Calculated properties

tetragonal KAlTe2 in I4/mcm; r²SCAN + SOC; valence spin splitting 0.00 meV; valence spin splitting coefficient α 0.00 eV Å; conduction spin splitting 0.00 meV; conduction spin splitting coefficient α 0.00 eV Å